DFT results

With r2SCAN on r2SCAN+rVV10 geometries, we obtain for a surface Al atom (bonded to 5 O; 0.6 Å below the adsorbate-free surface's top heavy atom) beside reacted ZnMe2 (split into CH3Zn (on O) and CH3 (on Al)) on bare alpha-Al2O3 (0001) (coverage = 0.73/nm2) (remark: other products may be lower) a Bader charge on Al in the ground state of 2.48 e and an Al Bader charge (core-hole state, incl. hole charge) of 2.90 e.

Calculations on a surface Al atom (bonded to 3 N, and to P of the adsorbate; level with the adsorbate-free surface's top heavy atom) beside intact adsorbed PH3 on bare AlN(10-10) (coverage 1.08 per nm²) with r2SCAN on r2SCAN+rVV10 geometries yield a Bader charge on Al in the ground state of 2.36 e and an Al Bader charge (core-hole state, incl. hole charge) of 2.52 e.